Task: estimate the ωB97M-V//r2SCAN+rVV10 result for HfCl4 adsorbed on a full inhibitor layer of acetic acid (bound by AcOH + OH* → C2H3O2* + H2O; 3.4 per nm²), less one molecule per cell, on amorphous SiO2 surface with an OH density of 4.1 nm⁻² (1.45 nm² cell) (remark: not checked against measurements; one patch of a glass that a learned potential made; the slab has a lower form).
Answer: molecular adsorption energy (negative if bound) -1.35 eV